DFT results

An Al-for-Si substitution neighboring a Ti-for-Hf substitution in zircon-type hafnium silicate (charge +2, spin 3/2, about C1 symmetry, nucleus: Ti with 7 O at 1.93 to 2.30 Å, part of the defect, 4.64 Å from the atom with the most spin) was studied in DD-PBE0 on HSE06 geometries (remark: not checked against measurements; the sign means little, as η is near 1), where its ⁴⁷Ti quadrupolar coupling constant equals -35.3 MHz.